Simulation summary

compound & symmetry & case & method & remark & result \\
\hline
cubic zinc monoselenide & F$\bar{4}$3m & decohesion between adjacent (111) planes, cut between atomic planes 2.45 Å apart, with Zn outermost on one side and Se on the other & r²SCAN+rVV10 on r²SCAN geometries & not checked against measurements & maximum traction under rigid separation (estimated at the r2SCAN peak-traction opening) 14.4 GPa \\
reaction Rh(EtCp)(chd)* → Rh(cyclo[C(CHCH3)CHCHCHCH])(chd)* + H* on Rh(111) precovered with 7.6 CO per nm² & - & 1.57 nm² cell, chd: 1,3-cyclohexadiene & harmonic transition-state theory on rev-vdW-DF2 & this method missed its lab check on clean surfaces' barriers; may be too fast, as any rise to the separated fragments isn't counted & log10(k$_{f}$/s⁻¹) at 200 °C 9.3; log10(k$_{f}$/s⁻¹) at 300 °C 9.9; log10(k$_{f}$/s⁻¹) at 400 °C 10.3 \\
otherwise H-covered Si(110) & - & band of the rock of SiH3 bonded to Si (mixed with the rock of SiH3 bonded to Ge; 2 modes per cell) at the reacting site after the step Si2H6(g) → SiH3* + SiH3* (at two bonded surface atoms (bare Si and bare Ge)), 1.3 nm² cell & r²SCAN+rVV10 & the product may have lower forms & share of the assigned vibration in the band 66 % \\
Al substituting for Ni at the (111)[1$\bar{1}$0] Σ3 symmetric tilt grain boundary in fluorite-type NiSi$_{2}$ & - & one solute atom per 0.88 nm² & RPBE & not checked against measurements; a lower, rearranged form isn't counted & Rice-Wang change in cleavage work per impurity atom (negative when embrittling), impurity at its minimum-energy site on either cleaved surface 0.72 eV \\